First-principles data

BiCs₃Te₃ (#160)
functional: DFT-HSE06
hole effective mass (harmonic mean over directions): 1.411 m_0